Calculated properties

Calculations on a disordered solid solution of Zr2Si0.75Ni0.25 [I4/mcm] with DFT (r2SCAN) yield a volume of 19.2 Å³ per atom.
With hybrid DFT (HSE06), we obtain for the Be_Al defect in α-Al2O3 (remark: shallow levels aren't counted) a highest stable charge of 2 e and a lowest stable charge of -1 e.
Calculations on the (100) surface of Ta2As [Pnnm] (ending in half a plane of As over TaAs, Ta, Ta, Ta2As, Ta, Ta, Ta2As, Ta, Ta, TaAs and 2 As) with DFT (r2SCAN) yield a work function of 4.33 eV.
Calculations on the Ni_Cu defect in tetragonal ordered CuIn0.5Al0.5Te2 [I-42m] with DD-RSH-CAM yield a transition level above valence band (+1/0) of 0.98 eV and a transition level below conduction band (+1/0) of 0.49 eV.
Calculations on the P_Si defect in orthorhombic Cu2HgSiSe2S2 [Fmm2] (at the chemical potential limit most favorable to the defect) with r²SCAN with HSE06 band edges yield a formation energy with Fermi level at valence band top (charge +1) of 0.58 eV, a formation energy with Fermi level at valence band top (charge 0) of 1.88 eV and a formation energy with Fermi level at valence band top (charge -1) of 3.29 eV.
Calculations on monoclinic BiCuO2(010) surface [P21/m] (BiCuO2-terminated, with BiCuO2 beneath, from the bulk band edges) with r²SCAN+rVV10 yield an electron affinity of 3.70 eV.
Calculations on orthorhombic Mo2RhIr(001) surface [Pmm2] (Ir-terminated, with Mo beneath) with DFT (r2SCAN) yield a work function of 5.07 eV.
Calculations on the (100) surface of TlEuMo2O8 [P4/nnc] (ending in 2 O over 2 O and TlEuMo2, from the bulk band edges) with hybrid DFT (HSE06) yield an ionization potential of 8.16 eV.
With r²SCAN with HSE06 band edges, we obtain for interstitial O in ZrGeO4 [I41/a] (in the growth that favours it most) a formation energy with Fermi level in mid gap of 3.32 eV.
Calculations on tetragonal SrIr2GaSi(001) surface [P4/nmm] (Si-terminated, with 2 Ir beneath) with DFT (r2SCAN) yield a work function of 5.00 eV.
Calculations on rhombohedral CaZn3(CO3)4(10-11) surface [R32] (O-terminated, with O and C beneath, from the bulk band edges) with hybrid DFT (HSE06) yield an electron affinity of 1.64 eV.
Calculations on the Va_Na defect in monoclinic Na2BeB2O5 [C2/c] with DD-RSH-CAM (remark: further charges may be stable) yield a transition level above valence band (0/-1) of 2.89 eV and a transition level below conduction band (0/-1) of 6.75 eV.
With hybrid DFT (HSE06), we obtain for orthorhombic CrO3(100) surface [Ama2] (terminated by half a plane of CrO2, with O beneath, from the bulk band edges) an ionization potential of 9.61 eV.
Calculations on the (110) surface of Ba2CoRuO6 [C2/m] (ending in half a plane of Co over Ba) with r²SCAN+U yield a theoretical gap at face of 0.67 eV.
With r²SCAN+rVV10 with HSE06 band edges, we obtain for the Al_Sn defect in monoclinic Cu2HgSnTe2Se2 [C2] a transition level above valence band (0/-1) of 0.04 eV and a transition level below conduction band (0/-1) of 0.33 eV.
Calculations on marcasite-type RuSb2 with r²SCAN with HSE06 band edges yield a p type limit above valence band of -0.62 eV and a n type limit below conduction band of -1.20 eV.
With DFT (r2SCAN), we obtain for tetragonal Ba3Y2O6(103) surface [I4/mmm] (Ba-terminated, with 2 O beneath) a surface energy of 0.76 J/m².
Calculations on a self-trapped electron in CsTmZnSe3 [Cmcm] with r²SCAN+rVV10 (remark: no self-trapped carrier was found) yield a trapping energy of 0.00 eV.
With r²SCAN+rVV10, we obtain for the (110) surface of Sb [Pm-3m] (ending in Sb over Sb) an outer atoms move out from slab middle (Sb) of -0.03 Å.
Calculations on Zn2VO(PO4)2 [I4cm] with r²SCAN+U yield a formation energy of -2.32 eV per atom.
With DFT (r2SCAN), we obtain for rhombohedral Zr6ON(10-11) surface [R-3] (terminated by half a plane of O, with Zr beneath) a work function of 3.36 eV.
Calculations on the Ti_Ta defect in monoclinic SrGaTaO5 [C2/c] with hybrid DFT (HSE06) yield a transition level above valence band (+2/+1) of 1.06 eV, a transition level below conduction band (+2/+1) of 4.16 eV, a transition level above valence band (+1/-1) of 1.36 eV, a transition level below conduction band (+1/-1) of 3.87 eV, a transition level above valence band (-1/-2) of 4.97 eV and a transition level below conduction band (-1/-2) of 0.26 eV.
Calculations on Er2HfS5 [Pnma] with r²SCAN with HSE06 band edges yield a p type limit above valence band of 0.04 eV and a n type limit below conduction band of -0.27 eV.
Calculations on monoclinic Al2V4O9(001) surface [C2/c] (V-terminated, with 3 O beneath) with r²SCAN+U yield a tensile surface stress averaged over directions of -1.4 N/m.